Simulation summary

H-passivated Ge(100)-2×1 surface (one H per dimer atom) relative to amorphous SiO2 with 4.1 OH groups per nm², initial uptake of methylsilane with no inhibitor, p_precursor = 10 Pa
functional: transition-state theory on rev-vdW-DF2//r²SCAN+rVV10 (no better than guessing on published processes)
remark: this method missed its lab check on sticking probabilities; first steps on ideal surfaces, not a film's selectivity; one patch of a glass that a learned potential made; the slab has a lower form; this approach missed its lab check on selectivity
log10 of the uptake rate on H-terminated Ge over that on SiO2 (400 °C): -1.8
log10 of the uptake rate on H-terminated Ge over that on SiO2 (500 °C): -1.4
log10 of the uptake rate on H-terminated Ge over that on SiO2 (600 °C): -1.1